orthorhombic Sn2CdPbTeSe3 in Pmmm; hybrid DFT (HSE06); N(E) within ~0.4 eV of EF 0.059 states/eV per atom; excess enthalpy over a mechanical mixture of Pmmm PbCdSn2Se4 and Pmmm PbCdSn2Te4 13.16 meV atom⁻¹
Pt3C in R-3c; DFT (PBEsol); N(E) within ~0.4 eV of EF 0.483 states/eV per atom; elastic stiffness c11 280.0 GPa; elastic stiffness c12 274.4 GPa; elastic stiffness c13 235.7 GPa; elastic stiffness c33 317.6 GPa; elastic stiffness c44 73.09 GPa
rhombohedral Ir3WO8 in R-3; hybrid DFT (HSE06); N(E) within ~0.4 eV of EF 0.170 states/eV per atom
monoclinic AuNbTa3 in Cm; DFT (PBEsol); N(E) within ~0.4 eV of EF 0.888 states/eV per atom; Hill-averaged shear modulus GH 64.78 GPa; Young's modulus (Voigt–Reuss–Hill average) 175.8 GPa; highest Γ-point phonon frequency of the simulation cell 210.1 cm-1; excess enthalpy over a mechanical mixture of I4/m Ta4Au and I4/m Nb4Au -0.499 meV atom⁻¹; Poisson's ratio νH in the Hill approximation 0.356